CaCo2SbSi (I4mm) by r2SCAN => volume 17 A^3/atom
Br2Cl2MoO (P1) by r²SCAN+D3(BJ) => volume 25 A^3/atom